Computed values

compound & space group & system & method & result \\
\hline
ordered Ge$_{0.75}$Si$_{0.25}$ & C2/m & Mn at the Si position, substituted fraction x = 1/12 & LDA & calculated E$_{LUMO}$ − E$_{HOMO}$ 0.000 eV \\
CoAgAl$_{2}$ & P4mm & - & PBE & density of states N(E) averaged over approximately E$_{F}$ ± 0.2 eV 0.424 states/eV per atom; average Fermi velocity 4.737 10⁵ m/s; spin polarisation of the electronic states near the Fermi level -10.46 %; largest local magnetic moment (spin contribution) 0.797 μ_B \\